Relaxed structures from a DFT study of interstitial O at the Ga core of the 30° Shockley partial in GaAs (F-43m)

They can include metastable forms and reference structures, such as a clean host or a free molecule. Learned potentials proposed many of the starting structures, and made any amorphous part.

The defect in the dipole's cell (As288Ga288O), relaxed in r2SCAN:
577
Lattice="21.4436 -19.6645 0.9696 20.3312 19.6645 -0.8532 0 0 16.0337" pbc="T T T"
As 12.495 9.404 -0.36
Ga 28.724 10.224 -0.283
As 17.197 6.13 -0.183
As 24.152 6.123 -0.152
Ga 19.516 6.942 -0.151
Ga 26.457 6.941 -0.208
As 19.489 9.395 -0.162
As 26.426 9.391 -0.21
Ga 14.83 10.214 -0.232
Ga 21.805 10.209 -0.157
As 14.854 12.674 -0.203
As 21.914 2.851 -0.072
Ga 17.262 3.68 -0.118
Ga 24.217 3.671 -0.1
As 21.805 12.662 -0.121
Ga 17.182 13.501 -0.125
Ga 24.114 13.479 -0.149
As 24.137 15.932 -0.074
Ga 22.031 0.4 0.047
As 17.236 15.956 -0.026
Ga 19.569 16.782 -0.014
As 12.971 -0.456 0.142
Ga 15.216 0.413 0.053
Ga 26.867 -2.859 0.235
Ga 12.989 -2.917 0.288
As 31.638 -3.61 0.382
Ga 10.73 -6.303 0.471
Ga 31.619 -6.088 0.493
As 10.758 -3.894 0.477
As 8.393 -7.006 0.598
Ga 6.098 -2.898 0.721
Ga 33.998 -2.862 0.811
As 6.138 -0.425 0.86
Ga 3.898 0.441 0.969
As 34.226 -0.435 1.095
As 41.187 -0.42 1.116
Ga 38.872 0.385 1.237
As 4.216 2.884 1.206
Ga 6.577 3.686 1.268
As 6.634 6.143 1.369
Ga 34.499 3.757 1.489
As 34.528 6.199 1.524
As 32.171 3.076 1.572
Ga 8.98 6.927 1.557
Ga 11.328 10.248 1.618
As 11.427 2.808 1.683
As 13.69 6.129 1.721
Ga 29.913 6.992 1.681
As 29.894 9.434 1.7
As 9.583 -0.62 1.766
Ga 32.181 0.679 1.809
Ga 13.743 3.673 1.797
Ga 27.676 3.687 1.834
As 27.623 6.141 1.788
Ga 16.018 6.943 1.805
As 16.003 9.398 1.784
As 22.962 9.389 1.842
Ga 18.326 10.216 1.838
Ga 25.271 10.203 1.804
As 25.263 12.654 1.835
As 18.435 2.855 1.91
As 25.384 2.856 1.908
Ga 20.747 3.671 1.92
As 20.681 6.123 1.861
Ga 22.993 6.937 1.852
As 18.338 12.671 1.875
Ga 20.658 13.49 1.893
As 30.051 -0.414 1.952
Ga 25.528 0.404 2.013
As 20.706 15.944 1.977
Ga 23.021 16.774 1.958
As 16.281 -0.416 2.113
As 23.227 -0.42 2.051
Ga 11.767 0.396 2.076
Ga 18.579 0.407 2.069
As 18.716 -16.803 2.218
Ga 21.026 -15.963 2.183
As 21.048 -3.685 2.19
Ga 16.412 -2.868 2.217
Ga 23.36 -2.871 2.192
As 21.1 -13.506 2.254
Ga 16.501 -12.666 2.31
Ga 23.42 -12.687 2.263
As 16.504 -10.217 2.334
As 23.448 -10.229 2.29
Ga 18.812 -9.404 2.291
Ga 25.773 -9.416 2.333
As 18.792 -6.952 2.274
As 25.77 -6.957 2.306
Ga 21.104 -6.138 2.257
As 14.119 -3.704 2.307
As 28.063 -3.679 2.284
Ga 30.394 -2.838 2.318
Ga 14.158 -6.157 2.352
Ga 28.097 -6.139 2.377
Ga 9.556 -3.009 2.408
As 30.448 -10.262 2.484
Ga 11.878 -9.439 2.468
As 11.863 -6.996 2.496
As 32.793 -6.941 2.535
Ga 7.233 -6.198 2.615
As 7.251 -3.755 2.67
Ga 7.492 0.415 2.746
Ga 35.131 -6.14 2.756
As 35.183 -3.683 2.833
Ga 37.525 -2.8 2.941
As 2.827 -0.425 2.976
Ga 0.538 0.413 3.036
As 37.522 -0.345 3.142
As 7.795 2.827 3.26
Ga 34.946 0.439 3.352
O 32.864 0.7 3.518
As 35.56 2.865 3.476
Ga 10.169 3.585 3.608
As 10.163 6.07 3.594
Ga 33.383 6.981 3.559
As 12.495 9.402 3.649
Ga 31.097 3.778 3.674
As 31.064 6.213 3.675
Ga 12.493 6.928 3.699
Ga 28.737 10.228 3.718
As 14.928 2.853 3.845
As 28.833 2.876 3.836
As 17.191 6.123 3.825
Ga 26.464 6.949 3.799
As 19.49 9.394 3.843
As 26.433 9.4 3.797
Ga 14.829 10.218 3.773
Ga 21.807 10.211 3.85
As 14.847 12.679 3.801
As 21.92 2.853 3.933
Ga 17.255 3.67 3.894
Ga 24.222 3.673 3.907
As 24.16 6.125 3.853
Ga 19.513 6.939 3.857
As 21.816 12.667 3.883
Ga 17.174 13.505 3.875
Ga 24.129 13.488 3.856
As 24.18 15.947 3.929
Ga 22.065 0.403 4.043
Ga 28.944 0.419 3.971
As 17.221 15.962 3.956
Ga 19.551 16.783 3.989
As 19.771 -0.419 4.064
As 26.662 -0.42 4.053
Ga 15.059 0.409 4.087
As 22.178 -16.788 4.175
Ga 17.549 -15.987 4.235
Ga 24.505 -15.955 4.185
As 17.58 -3.691 4.217
As 24.538 -3.69 4.219
Ga 19.882 -2.87 4.185
As 12.735 -0.435 4.198
As 17.623 -13.518 4.299
As 24.58 -13.5 4.269
Ga 19.936 -12.692 4.265
Ga 26.912 -12.688 4.332
As 19.961 -10.231 4.292
Ga 22.279 -9.414 4.29
As 15.328 -6.965 4.341
As 22.267 -6.957 4.271
Ga 17.632 -6.143 4.28
Ga 24.588 -6.146 4.295
Ga 12.942 -2.884 4.3
Ga 26.859 -2.868 4.252
As 13.049 -10.246 4.437
As 26.948 -10.227 4.351
Ga 15.349 -9.415 4.351
As 29.297 -6.941 4.41
As 31.656 -3.6 4.409
Ga 29.282 -9.414 4.46
Ga 10.672 -6.14 4.487
Ga 31.629 -6.084 4.504
As 10.638 -3.66 4.5
As 8.384 -6.99 4.604
Ga 6.167 -2.901 4.721
As 6.413 -0.437 4.816
Ga 34.041 -2.914 4.884
Ga 4.085 0.415 4.936
As 41.11 -0.417 5.112
Ga 38.793 0.395 5.128
As 4.245 2.872 5.201
Ga 32.355 0.627 5.311
Ga 6.593 3.676 5.26
As 6.644 6.137 5.365
As 34.435 -0.558 5.526
Ga 34.507 3.778 5.5
As 34.532 6.213 5.56
Ga 8.984 6.926 5.558
Ga 11.328 10.247 5.627
As 11.385 2.785 5.713
As 32.216 3.02 5.697
As 13.678 6.111 5.734
Ga 29.911 6.996 5.696
As 29.892 9.436 5.707
Ga 13.724 3.648 5.814
Ga 27.67 3.689 5.837
As 27.62 6.142 5.797
Ga 16.011 6.933 5.812
As 15.999 9.391 5.788
As 22.961 9.387 5.849
Ga 18.324 10.212 5.842
Ga 25.269 10.199 5.812
As 25.257 12.648 5.848
As 18.441 2.855 5.914
As 25.378 2.855 5.917
Ga 20.751 3.671 5.925
As 20.683 6.122 5.867
Ga 22.994 6.935 5.857
As 18.34 12.669 5.871
Ga 20.66 13.49 5.893
Ga 23.028 16.783 5.948
As 30.204 -0.372 5.961
Ga 18.597 0.406 6.04
Ga 25.497 0.402 6.041
As 20.713 15.946 5.967
As 16.305 -0.422 6.06
As 23.204 -0.422 6.071
As 18.7 -16.803 6.218
Ga 21.014 -15.962 6.183
As 21.044 -3.686 6.204
Ga 16.413 -2.873 6.21
Ga 23.356 -2.872 6.203
As 21.094 -13.505 6.26
Ga 16.506 -12.664 6.321
Ga 23.414 -12.68 6.27
As 16.505 -10.214 6.349
As 23.447 -10.224 6.298
Ga 18.813 -9.403 6.302
Ga 25.774 -9.41 6.343
As 18.79 -6.951 6.288
As 25.775 -6.951 6.315
Ga 14.162 -6.162 6.346
Ga 21.102 -6.139 6.269
As 14.121 -3.709 6.285
As 28.073 -3.666 6.293
Ga 30.402 -2.812 6.332
Ga 11.627 0.384 6.272
Ga 11.878 -9.444 6.44
As 11.866 -7.002 6.436
Ga 28.104 -6.129 6.387
As 30.45 -10.264 6.491
As 32.795 -6.944 6.55
Ga 7.227 -6.211 6.632
Ga 9.523 -3.007 6.625
As 7.225 -3.771 6.714
Ga 35.146 -6.187 6.792
As 35.196 -3.741 6.897
As 2.857 -0.414 6.906
Ga 7.351 0.436 6.943
Ga 37.539 -2.886 6.963
Ga 0.559 0.42 6.974
As 37.773 -0.428 7.22
As 9.517 -0.613 7.253
As 7.757 2.854 7.287
Ga 35.514 0.441 7.457
As 35.608 2.906 7.491
Ga 10.147 3.602 7.63
As 10.154 6.08 7.605
Ga 33.37 7.011 7.579
Ga 31.068 3.776 7.708
As 31.061 6.215 7.69
Ga 12.489 6.929 7.709
As 12.496 9.4 7.658
Ga 28.724 10.223 7.724
As 28.811 2.891 7.848
As 17.197 6.129 7.831
Ga 26.457 6.94 7.811
As 19.489 9.395 7.849
As 26.426 9.39 7.806
Ga 14.836 10.196 7.789
As 14.868 12.65 7.823
Ga 28.99 0.445 7.936
As 14.949 2.85 7.851
As 21.915 2.851 7.943
Ga 17.262 3.679 7.896
Ga 24.219 3.671 7.917
As 24.152 6.123 7.863
Ga 19.516 6.942 7.863
Ga 21.805 10.209 7.856
As 21.805 12.663 7.89
Ga 17.195 13.479 7.887
Ga 24.113 13.48 7.864
As 24.136 15.934 7.937
As 26.696 -0.41 8.038
As 17.261 15.934 7.974
Ga 19.59 16.774 7.998
As 19.73 -0.416 8.08
Ga 15.216 0.413 8.069
Ga 22.033 0.4 8.059
As 22.184 -16.785 8.167
Ga 17.586 -15.959 8.247
Ga 24.513 -15.957 8.179
As 17.564 -3.684 8.228
As 24.542 -3.685 8.227
Ga 19.869 -2.867 8.194
As 12.97 -0.457 8.159
As 17.641 -13.5 8.312
As 24.583 -13.501 8.267
Ga 19.95 -12.682 8.275
Ga 26.918 -12.697 8.333
As 19.97 -10.225 8.301
Ga 22.285 -9.409 8.3
As 22.273 -6.954 8.279
Ga 17.622 -6.138 8.29
Ga 24.593 -6.14 8.303
Ga 12.988 -2.917 8.304
Ga 26.861 -2.86 8.258
As 26.95 -10.232 8.357
Ga 15.34 -9.407 8.362
As 15.314 -6.955 8.353
As 29.297 -6.94 8.419
As 31.652 -3.59 8.418
As 13.028 -10.207 8.451
Ga 29.284 -9.415 8.467
Ga 10.73 -6.304 8.486
Ga 31.628 -6.075 8.513
As 10.758 -3.894 8.493
As 8.392 -7.007 8.609
Ga 6.098 -2.897 8.733
Ga 34.016 -2.817 8.875
As 6.138 -0.424 8.869
Ga 3.898 0.444 8.974
As 41.254 -0.429 9.124
Ga 38.975 0.409 9.19
As 4.216 2.886 9.218
As 34.173 -0.373 9.332
Ga 6.578 3.686 9.282
As 6.635 6.144 9.385
Ga 34.498 3.754 9.528
As 34.528 6.196 9.557
Ga 8.98 6.927 9.573
Ga 11.33 10.249 9.634
As 11.426 2.808 9.699
As 32.195 3.005 9.693
As 13.69 6.126 9.738
Ga 29.899 7.018 9.697
As 29.887 9.453 9.714
As 9.58 -0.62 9.779
Ga 13.743 3.671 9.814
As 27.619 6.14 9.809
Ga 16.021 6.934 9.823
As 16.008 9.386 9.804
Ga 25.269 10.206 9.818
As 25.261 12.657 9.85
As 18.434 2.856 9.925
As 25.379 2.857 9.928
Ga 20.745 3.672 9.934
Ga 27.673 3.683 9.872
As 20.679 6.124 9.877
Ga 22.991 6.938 9.866
As 22.96 9.391 9.857
Ga 18.331 10.207 9.855
As 18.347 12.661 9.892
Ga 20.665 13.484 9.91
As 30.053 -0.407 9.979
Ga 25.518 0.405 10.03
As 20.716 15.938 9.994
Ga 23.03 16.773 9.975
As 16.281 -0.415 10.13
As 23.22 -0.42 10.066
Ga 11.765 0.395 10.092
Ga 18.58 0.408 10.084
As 18.737 -16.789 10.227
Ga 21.045 -15.957 10.192
As 21.045 -3.686 10.207
Ga 16.412 -2.867 10.233
Ga 23.356 -2.871 10.209
As 21.108 -13.502 10.268
Ga 16.501 -12.667 10.33
Ga 23.426 -12.685 10.278
As 23.45 -10.228 10.306
Ga 18.813 -9.405 10.308
Ga 25.774 -9.415 10.349
As 18.791 -6.952 10.291
As 25.769 -6.958 10.323
Ga 21.103 -6.138 10.274
As 14.119 -3.701 10.324
As 28.056 -3.679 10.302
Ga 30.377 -2.823 10.341
As 16.504 -10.217 10.353
Ga 14.158 -6.155 10.369
Ga 28.095 -6.137 10.395
Ga 9.555 -3.007 10.423
Ga 32.177 0.666 10.403
As 30.45 -10.261 10.501
Ga 11.875 -9.431 10.487
As 11.861 -6.99 10.514
As 32.798 -6.939 10.553
Ga 7.231 -6.195 10.626
As 7.248 -3.751 10.684
Ga 35.143 -6.161 10.774
Ga 7.487 0.415 10.761
As 35.203 -3.703 10.855
Ga 37.558 -2.892 10.954
As 2.853 -0.428 10.992
Ga 0.577 0.42 11.054
As 37.806 -0.438 11.162
Ga 35.522 0.361 11.27
As 7.792 2.827 11.276
As 35.623 2.855 11.479
Ga 10.167 3.584 11.624
As 10.162 6.069 11.611
Ga 33.379 6.996 11.579
Ga 31.087 3.856 11.7
As 31.048 6.272 11.693
Ga 12.492 6.926 11.716
As 12.496 9.399 11.666
Ga 28.727 10.246 11.731
As 17.193 6.12 11.845
Ga 26.457 6.954 11.814
As 26.429 9.405 11.813
Ga 14.831 10.207 11.791
As 14.856 12.666 11.817
As 14.928 2.853 11.862
As 21.914 2.854 11.949
As 28.844 2.866 11.857
Ga 17.255 3.668 11.912
Ga 24.213 3.674 11.923
As 24.155 6.127 11.869
Ga 19.513 6.938 11.876
As 19.491 9.393 11.864
Ga 21.808 10.21 11.868
As 21.818 12.666 11.904
Ga 17.186 13.482 11.897
Ga 24.13 13.489 11.875
Ga 28.919 0.386 12.001
As 17.243 15.936 11.988
As 24.181 15.947 11.95
Ga 19.569 16.771 12.011
As 19.768 -0.418 12.081
As 26.634 -0.421 12.074
Ga 15.06 0.41 12.104
Ga 22.061 0.403 12.059
As 22.189 -16.782 12.19
Ga 17.585 -15.964 12.249
Ga 24.515 -15.952 12.202
As 17.58 -3.689 12.234
As 24.533 -3.692 12.236
Ga 19.881 -2.869 12.202
As 12.734 -0.434 12.215
As 17.642 -13.504 12.316
As 24.585 -13.497 12.286
Ga 19.951 -12.684 12.281
Ga 26.916 -12.685 12.349
As 19.966 -10.226 12.309
Ga 22.282 -9.411 12.307
As 22.267 -6.956 12.288
Ga 17.633 -6.141 12.297
Ga 24.587 -6.146 12.311
Ga 12.941 -2.882 12.316
Ga 26.849 -2.866 12.269
As 26.951 -10.224 12.368
Ga 15.351 -9.409 12.369
As 15.329 -6.961 12.358
As 29.301 -6.935 12.425
As 31.666 -3.585 12.415
As 13.05 -10.234 12.455
Ga 29.285 -9.409 12.477
Ga 10.67 -6.133 12.504
Ga 31.632 -6.07 12.517
As 10.637 -3.655 12.517
As 8.38 -6.976 12.618
Ga 6.168 -2.902 12.74
As 6.416 -0.438 12.837
Ga 34.052 -2.852 12.861
Ga 32.264 0.659 12.888
Ga 4.089 0.416 12.963
As 41.18 -0.429 13.138
Ga 38.902 0.412 13.206
As 4.246 2.873 13.222
As 34.389 -0.436 13.274
Ga 6.593 3.676 13.278
As 6.645 6.137 13.383
Ga 34.521 3.757 13.503
As 32.232 2.992 13.645
As 34.537 6.198 13.56
Ga 8.985 6.926 13.575
Ga 11.328 10.249 13.641
As 11.384 2.785 13.73
Ga 29.887 7.039 13.705
As 29.883 9.468 13.721
Ga 13.723 3.648 13.832
Ga 27.661 3.689 13.835
As 13.678 6.111 13.751
As 27.613 6.146 13.81
Ga 16.01 6.933 13.832
As 15.999 9.391 13.809
Ga 25.268 10.2 13.83
As 18.44 2.855 13.934
As 25.369 2.858 13.931
Ga 20.749 3.671 13.944
As 20.682 6.122 13.886
Ga 22.993 6.936 13.875
As 22.961 9.387 13.868
Ga 18.325 10.211 13.865
As 25.257 12.649 13.868
As 18.34 12.667 13.902
Ga 20.661 13.488 13.916
As 30.249 -0.35 13.972
As 20.713 15.944 13.998
Ga 23.029 16.782 13.972
As 16.305 -0.421 14.077
As 23.195 -0.423 14.091
Ga 18.597 0.407 14.059
Ga 25.482 0.405 14.059
As 18.724 -16.788 14.237
Ga 21.036 -15.956 14.205
As 21.043 -3.687 14.222
Ga 16.413 -2.872 14.227
Ga 23.354 -2.873 14.221
As 21.103 -13.5 14.278
Ga 16.508 -12.665 14.336
Ga 23.421 -12.677 14.289
As 23.451 -10.221 14.315
Ga 18.814 -9.404 14.319
As 18.79 -6.951 14.305
As 25.776 -6.949 14.331
Ga 21.102 -6.139 14.286
As 14.121 -3.706 14.301
As 28.077 -3.662 14.302
Ga 30.402 -2.789 14.331
Ga 11.627 0.385 14.289
As 16.506 -10.215 14.365
Ga 25.777 -9.408 14.36
Ga 14.163 -6.158 14.362
Ga 28.105 -6.125 14.4
As 30.45 -10.263 14.506
Ga 11.876 -9.434 14.456
As 11.865 -6.994 14.452
As 32.793 -6.942 14.561
Ga 9.523 -3.006 14.644
Ga 7.227 -6.21 14.654
As 7.225 -3.771 14.735
Ga 35.139 -6.17 14.783
As 35.193 -3.72 14.868
As 2.859 -0.415 14.938
Ga 37.541 -2.887 14.972
Ga 0.562 0.418 15.026
Ga 7.351 0.435 14.965
As 37.775 -0.434 15.201
As 9.517 -0.613 15.274
Ga 35.509 0.425 15.272
As 7.757 2.854 15.306
As 35.615 2.888 15.487
Ga 10.147 3.603 15.648
Ga 31.054 3.812 15.628
As 10.154 6.081 15.622
Ga 33.374 7.009 15.576
As 31.055 6.241 15.669
Ga 12.489 6.932 15.725
As 28.811 2.896 15.842
Ga 28.986 0.446 15.925
As 14.949 2.851 15.869
As 26.696 -0.409 16.047
As 19.73 -0.416 16.1
As 22.184 -16.785 16.196
Ga 24.514 -15.959 16.203
As 17.564 -3.684 16.245
As 24.546 -3.684 16.243
Ga 19.87 -2.867 16.212
Ga 17.587 -15.963 16.266
As 17.642 -13.503 16.327
As 24.583 -13.503 16.287
Ga 19.95 -12.683 16.293
As 19.97 -10.226 16.318
Ga 22.285 -9.409 16.317
As 22.274 -6.954 16.296
Ga 17.622 -6.137 16.307
Ga 24.595 -6.14 16.319
Ga 26.917 -12.699 16.351
As 26.948 -10.235 16.374
Ga 15.341 -9.406 16.376
As 15.315 -6.955 16.368
As 29.291 -6.946 16.433
As 13.029 -10.208 16.46
Ga 29.28 -9.419 16.484
